First-principles data

At the LC-ωPBE-D3(BJ)/SMD//B3LYP-D4 level, the reaction of F⁻ and NH4⁺ with Ge(GeH3)2(OH)-GeH3 in water breaking the Ge-Ge bond (cluster model of Ge) (3 extra explicit H2O, [preassociated etchant] = 1 M, direct route, no adduct) (remark: this method missed its lab check; the change with temperature is unreliable; ωB97M-V's barriers for Ge and SiGe are far above those from measured etch rates) shows a log10 of the Eyring rate per bond in s⁻¹ (80 °C, 1 mol/L of preassociated etchant) of -9.8. At the harmonic transition-state theory on optB88-vdW//rev-vdW-DF2 level, the decomposition of surface-bound SiHSi to surface-bound SiH and silicon adatom on Rh(100) (remark: the same calculation in rev-vdW-DF2 missed its lab check on barriers; an adsorbate has partly split) shows a log10 of the forward rate constant in s⁻¹ (200 °C) of 2.8, a log10 of the forward rate constant in s⁻¹ (300 °C) of 4.6 and a log10 of the forward rate constant in s⁻¹ (400 °C) of 5.8. At the LAK ΔSCF on r2SCAN geometries level, an O atom (neighbours Zn at 2.02 Å (which has 4 O), In at 2.05 Å (5 O), In at 2.12 Å (6 O)) in amorphous In-Ga-Zn oxide (In:Ga:Zn = 10:1:1) (defect-free, quenched sample 6) (remark: not checked against measurements; a learned potential made the glass) shows a core-level O 1s binding-energy shift (relative to its element's mean in the defect-free film) of -0.06 eV. At the DD-PBE0 on HSE06 geometries level, Au on Si's site next to interstitial vanadium (V, which isn't a vacancy) in diamond cubic Si (Fd-3m) (charge +1, spin 1/2, about C2v symmetry, nucleus: Si with 4 Si at 2.36 to 2.37 Å, 4.73 Å from the atom with the most spin, mean of 2 alike) (remark: the ground state is unsure; may be spin-contaminated; the isotropic part lacks core polarization) shows an isotropic ²⁹Si hyperfine coupling a of 19.2 MHz and an axial ²⁹Si hyperfine coupling b (A∥ = a + 2b) of 3.71 MHz. At the RPBE//rev-vdW-DF2 level, CH3CHOH adsorbed on Ru(0001) precovered with 1.3 cod per nm² (1.59 nm² cell, cod: 1,5-cyclooctadiene) (remark: the same calculation in rev-vdW-DF2 missed its lab check on clean surfaces) shows a formation energy (against CH4(g), H2O(g) and H2(g)) of 2.72 eV. According to PBEsol on HSE06 geometries, Fe on Ga's site next to Si on Ga's site in wurtzite GaN (P63mc) (charge +1, spin 5/2, about C1 symmetry, nucleus: Ga with 4 N at 1.93 to 2.01 Å, 3.15 Å from the atom with the most spin) has a quadrupole coupling eQVzz/h of ⁶⁹Ga of 14.4 MHz and a net spin on the atom (in its Voronoi cell) of 0.015 electrons. At the B3LYP-D4/C-PCM level, the first transition state in the aqueous cleavage of the Al-N bond of AlF2(H2O)-NHAl(OH)2(H2O) (a cluster model of AlN) by H3PO4 (3 further explicit waters, etchant at 1 mol/L, a path on which the metal first binds the new group; at this point: Al-O forms) shows a Al-N distance (bond to the leaving group) of 1.890 Å, a magnitude of the imaginary frequency of 69 cm-1, a Al-O distance (forming bond) of 2.691 Å and an angle between the forming bond and the bond to the leaving group of 79 degrees. At the rev-vdW-DF2 level, an ordered monolayer of the carboxylic acid C8H8O2 (R-COOH → RCOO* + H*, R = benzyl, H* on a surface anion) on bare AlN(10-10) (4.32 molecules per nm², 2 per cell) (remark: this kind of calculation missed its lab check; such tilts were far too large) shows a mean tilt of the tails from the surface normal of 34 degrees. According to optB88-vdW//rev-vdW-DF2, the reaction Al(hfac)I2* → AlI2* + hfac* on Al/Cu-terminated θ-CuAl2(101) (hfac: hexafluoroacetylacetonate) (remark: the same calculation in rev-vdW-DF2 missed its lab check; DFT didn't follow the whole path) has an activation barrier from the adsorbed reactant of 0.64 eV and an energy of the transition state relative to the gas-phase reactant of -1.42 eV. At the r2SCAN+rVV10 level, Fe3 supported on 4H-SiC(0001) with one H bonded to every surface Si atom (lowest-energy isomer located, incl. any surface reaction) (remark: it reacts with the surface, and a lower structure may well be missing) shows a shortest Fe-Fe distance within the cluster of 2.26 Å, a shortest distance to a surface H atom of 1.70 Å, a net Bader charge on the cluster of 1.55 e, a net Hirshfeld spin moment on the cluster of 9.5 μB and an adhesion energy against the free cluster frozen in this shape (positive if bound) of 3.64 eV. At the rev-vdW-DF2 level, Al(N(CH3)2)2(iPr-amd) adsorbed on Al-terminated NiAl(100) (iPr-amd: N,N'-diisopropylacetamidinate) (remark: this method missed its lab check) shows an adsorption energy (negative if bound) of -3.00 eV and a formation energy (against Al(s), CH4(g), NH3(g) and H2(g)) of 5.77 eV. At the HSE06 ΔSCF on r2SCAN+rVV10 geometries level, a C atom (bonded to 3 H and C; one of 3 alike) of intact adsorbed tBuNH2 on hydroxylated monoclinic HfO2 (-111) facet with 2.3 terminal OH and 2.3 μ-OH groups per nm² (surface concentration Γ = 0.76 nm⁻²) (remark: not checked against measurements) shows a core-level C 1s binding-energy shift (relative to C bonded to 3 H and C in gaseous tBuNH2) of -0.16 eV. According to HSE06 hybrid DFT, an O vacancy near the interface of SiO2 on Si0.5Ge0.5(001) strained to Si (within a-SiO2, 0.4 Å beyond interface 1, first shell of 2 Si) (remark: one site in one model; one charge is only metastable; this method missed its lab check; includes rebonding) has a vertical level above valence band of Si0.5Ge0.5 (charge +2 to +1) of 0.33 eV, a relaxation energy after the vertical transition (charge +2 to +1) of 0.45 eV and a mass-weighted displacement ΔQ between the charge states (+2/+1) of 11.7 amu^½ Å. At the G0W0@ωB97X-D3(BJ)//ωB97X-D3(BJ) level, gaseous AlH(OH)2 (name: hydridodihydroxoaluminium) (remark: not checked against measurements) shows a binding energy of occupied level 8 (counted from the highest, with levels of like energy grouped) of 30.8 eV. According to HISS, oxygen vacancy in 1:1:1 amorphous In-Ga-Mg oxide (In:Ga:Mg cation ratio) (averaged over sites) (remark: a learned potential made the glass; not checked against measurements; in r2SCAN it would probably ionise first at most sites; a larger cell would probably lower r2SCAN's barrier at most sites) has a lowest single-hop barrier (charge 0, the vacancy moves) of 2.05 eV. At the r2SCAN+rVV10 level, F adsorbed on clean Pd(111), coverage 5.1 nm⁻² (cell area 0.79 nm²) (remark: its electronic state is in doubt; r2SCAN+rVV10's magnetism here may be an artefact) shows a mean Bader charge before the modification (surface Pd bonded to 1 F of the added atoms) of -0.04 e, a mean Bader charge after the modification (surface Pd bonded to 1 F of the added atoms) of 0.19 e, a mean length of the intact back bonds to Pd before the modification (surface Pd bonded to 1 F of the added atoms) of 2.754 Å and a mean length of the intact back bonds to Pd after the modification (surface Pd bonded to 1 F of the added atoms) of 2.746 Å. At the G0W0@ωB97X-D3(BJ)//ωB97X-D3(BJ) level, gaseous YEt2(OH) (name: diethyl(hydroxo)yttrium) (remark: not checked against measurements) shows a binding energy of occupied level 7 (counted from the highest, with levels of like energy grouped) of 14.8 eV, a binding energy of occupied level 8 (counted from the highest, with levels of like energy grouped) of 15.2 eV, a binding energy of occupied level 9 (counted from the highest, with levels of like energy grouped) of 15.2 eV, a binding energy of occupied level 10 (counted from the highest, with levels of like energy grouped) of 15.5 eV, a binding energy of occupied level 11 (counted from the highest, with levels of like energy grouped) of 19.5 eV and a binding energy of occupied level 12 (counted from the highest, with levels of like energy grouped) of 23.8 eV. According to r2SCAN meta-GGA, Al on Y's site in cubic Y2O3 (Ia-3) (charge +2, C2 symmetry, local vibrational mode: the highest of 2, mainly a stretch of O-Al) (remark: its lab check passed, but had no case like this; may lie within the host's longitudinal optical band) has a harmonic wavenumber of 648 cm-1 and a harmonic wavenumber (¹⁸O in place of ¹⁶O at an O 1.82 Å from the defect's Al) of 630 cm-1. According to r2SCAN+rVV10, a single B adatom on bare CoSi2(111), ending in a Si-Co-Si trilayer (remark: not checked against measurements; it lies within the top layers, so is no ordinary adatom) has an adsorption energy from the free atom (negative if bound) of -6.093 eV. At the r2SCAN meta-GGA level, AlP:Sn (F-43m, N_Sn = 7.6×10²⁰ cm⁻³, 3.12% of Al sites) (without spin-orbit coupling, periodic arrangement of neutral dopant atoms, undoped bulk r2SCAN cell dimensions) (remark: the same calculation in HSE06 missed its lab check) shows a Fermi level above the valence band edge of 2.251 eV, an optical effective mass of the electrons of 0.439 m_e and a unscreened plasma energy of 1.54 eV. According to HSE06 ΔSCF, an O atom (bonded to 1 Si at 1.61 Å, 1 Zn at 1.97 Å and 1 In at 2.37 Å; 5.7 Å from the defect's centre; 0.1 Å into the amorphous SiO2 from the interface) at an O vacancy with added H (charge +1; 1.0 Å into the amorphous InGaZnO4 from the interface) in a stack of a-SiO2/a-InGaZnO4 stack (model 2) (remark: atoms' shifts narrowly missed their lab check; one small model of the interface; includes a wider rearrangement of the stack; includes this model's interface dipole) has a core-level O 1s binding-energy shift (relative to the mean line inside the amorphous InGaZnO4 without the defect) of 0.51 eV. According to r2SCAN molecular dynamics, the recoil ejection of AlF from the surface of rearranged form of amorphous Al2O3 with F, then modified (O replaced by 2 F: 1.8 per nm²) (AlF launched outward along the surface normal with 13.15 eV, all its atoms at one velocity, 1 Al-O and 3 Al-F surface bonds, Al 1.46 Å below the highest atom, 1.11 nm² cell at 0 K, single run, the outgoing fragment being the kicked atoms with any ligands still hanging on, minus any that broke away) (remark: a learned potential made the glass) has a force pulling the departing fragment back (at 100.76 fs) of -0.73 eV/Å and a force pulling the departing fragment back (at 121.87 fs) of 0.97 eV/Å. According to r2SCAN on HSE06 geometries, the (O_P–Si_Ga) defect complex in zincblende gallium phosphide (F-43m) (charge -1, spin 1/2, about C1 symmetry, nucleus: P with 4 Ga at 2.35 to 2.57 Å, 5.22 Å from the atom with the most spin) (remark: this charge is never the stable one) has a net spin on the atom (in its Voronoi cell) of 0.057 electrons. At the GGA-PBEsol level, Rh solute at the Σ5(210)[001] STGB in bcc Mo (solute coverage of one atom per 0.89 nm²) (remark: the same calculation in r2SCAN missed its lab check) shows a segregation energy from a substitutional site in bulk Mo (negative if bound) (most stable site) of -1.13 eV. At the DD-r2SCAN level, the (Cd_In–P_In) defect complex in zincblende indium phosphide (F-43m) (lowest-energy structure taken separately for each charge) shows a transition level above valence band (0/-1) of 1.32 eV, a pressure coefficient of the transition level's height above the valence band (0/-1) of -5 meV/GPa and a pressure coefficient of the transition level's depth below the conduction band (0/-1) of 92 meV/GPa. At the LDA on r2SCAN+rVV10 geometries level, a free-standing (001) slab of antipolar orthorhombic (Pbca) ZrO2 with 6 cation layers (Miller indices referred to the 10.1 × 5.3 × 5.1 Å cell, unpassivated, 1 Al_Zr + 1 H_i per 53 Å² surface cell, dopants in the outermost cation layer) (remark: not checked against measurements) shows a solution energy (taking up corundum and H2O and giving off monoclinic ZrO2) of -0.836 eV per Al and a change on doping in the vacuum-level step (face near the dopants minus far face) of -0.01 eV. At the ωB97X-D3(BJ) level, an intermediate in the gas-phase ligand metathesis ReCl5 + AlI3 → ReCl4I + AlClI2 (triplet electronic state, with both the bonds the reaction breaks and those it forms) shows an entropy at 298 K and 1 bar relative to the separated reactants of -170.7 J/(mol K), a total Hirshfeld charge on the first reactant's atoms of 0.04 e and a net spin population on the first reactant's atoms of 1.96. According to PBEsol ΔSCF on HSE06+D3(BJ) geometries, an O atom (bonded to 4 Hf at 2.09 to 2.39 Å; 4.6 Å from the defect's centre; 5.1 Å into the amorphous HfO2 from the other interface) at an O vacancy (charge +2; 4.2 Å into the amorphous HfO2 from the interface) in a stack of monolayer MoS2 capped with amorphous HfO2 (remark: atoms' shifts narrowly missed their lab check; one small model of the interface) has a core-level O 1s binding-energy shift (relative to the same atom without the defect) of 0.47 eV, an initial-state part of the O 1s shift (relative to the same atom without the defect) of 0.62 eV and a final-state (screening) part of the O 1s shift (relative to the same atom without the defect) of -0.15 eV. According to r2SCAN+rVV10, a single In adatom at a close-packed step of Ag(100) has an energy at the step's foot relative to the terrace of -0.313 eV. According to r2SCAN meta-GGA, α-Ga2O3 (R-3c) with Ce on 1.56% of the Ga sites (6.5×10²⁰ cm⁻³) (periodic array of neutral dopants, at the undoped r2SCAN lattice, no spin-orbit coupling) (remark: not checked against measurements; dopant states pin the Fermi level, so the carrier count is an estimate) has a shift on doping of the lowest level into which the valence band edge splits (majority spin) of -0.015 eV, a spectral weight of the lowest level into which the valence band edge splits (majority spin) of 85 %, a shift on doping of the second-lowest level into which the valence band edge splits (majority spin) of 0.073 eV and a spectral weight of the second-lowest level into which the valence band edge splits (majority spin) of 9 %. According to LC-ωPBE-D3(BJ)/SMD//B3LYP-D4, aqueous-phase scission of the silicon–germanium bond in SiH(GeH3)F-GeH3 (a molecular model for SiGe) by HF (3 extra explicit H2O, [etchant] = 1 M, associative pathway) (remark: this method missed its lab check) has a Gibbs energy of the first intermediate relative to the separated reactants (adduct, 25 °C) of 30.3 kJ/mol. At the RPBE//rev-vdW-DF2 level, the reaction AlH(CH3)2* → Al(CH3)2* + H* on Al-terminated γ-TiAl(110) precovered with 4.4 N(CH3)2 per nm² (A = 1.37 nm²) (remark: the layer rearranges into a higher form than its reference, and a lower one may exist; an adsorbed state may be short-lived; the reactant is unbound in this method, so this means little) shows an activation barrier from the adsorbed reactant of 0.02 eV.